| compound | symmetry | method | remark | result |
|---|---|---|---|---|
| NaBaSeF | P4/nmm | r2SCAN+rVV10 | - | mass per unit volume 4.50 g/cc; energy relative to competing phases 41 meV/atom; cohesive energy of the solid 4.38 eV per atom |
| orthorhombic thallium copper thorium selenide TlCuThSe3 | Cmcm, orthorhombic | r2SCAN+rVV10 | - | calculated direct band gap 2.02 eV |
| orthorhombic La2NCl3 | Ibam, orthorhombic | r2SCAN meta-GGA | - | mass per unit volume 4.46 g/cc; energy relative to competing phases -76 meV/atom; cohesive energy of the solid 5.31 eV per atom |
| monoclinic Y5Pt2 intermetallic | C2/c, monoclinic | r2SCAN meta-GGA | - | transport spin polarization (negative if minority spins dominate) 0.0 %; lowest intraband plasma frequency over all polarization directions 1.82 eV; maximum plasma frequency over all directions 2.02 eV; ρλ figure of merit 27.6 10⁻¹⁶ Ω m²; resistivity–mean free path product along the most favorable axis 24.6 10⁻¹⁶ Ω m²; resistivity times electron mean free path along the axis where the product is largest 29.6 10⁻¹⁶ Ω m² |
| Mg2SeS | P-4m2 | r2SCAN meta-GGA | without LO-TO splitting | maximum zone-center phonon frequency (no LO-TO splitting) 332 cm^-1 |
| orthorhombic YGaGeO5 | Pbam, orthorhombic | r2SCAN meta-GGA | - | ΔH_f -2.60 eV per atom |
| K6SrO4 | P-43m | r2SCAN with independent particles and HSE06's gap, where absorption reaches 1 per μm | 0.67 eV above the gap | absorption onset (α = 1 μm⁻¹) 3.73 eV |
| K2ThAs2O6 | R-3m | r2SCANh | - | volume 17.2 A^3/atom |
| cubic DyCu4In intermetallic | F-43m, cubic | PBEsol, Reuss's bound at 300 K | - | bulk modulus in the Reuss approximation at 300 K calculated with the PBEsol functional 114.1 GPa |
| tetragonal sodium lead mercury telluride Na2PbHgTe4 | I-42m, tetragonal | r2SCAN meta-GGA | - | mass per unit volume 6.30 g/cc; energy relative to competing phases 119 meV/atom; cohesive energy of the solid 2.31 eV per atom; electronic DOS g(E_F) 0.10 per eV per atom |
| CsNbWO6 | Cc | HSE06 hybrid DFT | - | net magnetic moment μ 0.00 Bohr magnetons per atom |
| cubic thallium vanadium selenide Tl3VSe4 | I-43m, cubic | r2SCAN+rVV10 | - | mass per unit volume 7.05 g/cc; energy relative to competing phases -48 meV/atom; cohesive energy of the solid 3.48 eV per atom |